Simulation summary

amorphous HfO2 with 6.7 OH per nm², intact adsorbed TiI4, coverage 0.84 per nm² by r2SCAN on r2SCAN+rVV10 geometries (remark: one small patch, and a learned potential made the glass) => vacuum-level shift upon adsorption (vs. the adsorbate-free surface) 1.32 eV